crystal; symmetry; functional; remark; result
CoRhTaZn; I-4m2; HSE; -; "single-crystal elastic constant C13 197.2 GPa; single-crystal elastic constant C33 327.9 GPa; single-crystal elastic constant C44 133.6 GPa; νH 0.307; longitudinal acoustic velocity (polycrystalline average) 5.420 km/s; transverse sound velocity vt of the polycrystalline aggregate 2.858 km/s"
AgGaSn2; P4/mmm; optPBE-vdW; -; "single-crystal elastic constant C13 38.19 GPa; single-crystal elastic constant C33 56.93 GPa; single-crystal elastic constant C44 15.13 GPa; νH 0.395; longitudinal acoustic velocity (polycrystalline average) 2.854 km/s; transverse sound velocity vt of the polycrystalline aggregate 1.189 km/s"
Hf2ZrRh; P4/mmm; SG4; -; "single-crystal elastic constant C13 98.46 GPa; single-crystal elastic constant C33 176.1 GPa; single-crystal elastic constant C44 75.40 GPa; νH 0.317; longitudinal acoustic velocity (polycrystalline average) 4.187 km/s; transverse sound velocity vt of the polycrystalline aggregate 2.170 km/s"
BaN2Sn2; R-3m; vdW-DF2; doubtful: it relaxed to a cell whose proportions differ from the given one's by over 8%; "single-crystal elastic constant C13 16.44 GPa; single-crystal elastic constant C33 25.10 GPa; single-crystal elastic constant C44 12.61 GPa; νH 0.299"